{"formula": "Sc3Ag2Si4", "sg": "C2/m", "xc": "SevenNet-l3i5 (machine-learned potential)", "bulk modulus [GPa]": 92}